Calculated properties

- NbW2S4Te2 (No. 8), two-dimensional (2D) nanosheet, 1L: rVV10 computed band gap 0.00 eV
- HfCu4Zn4 (No. 139): GGA-PBEsol computed band gap 0.00 eV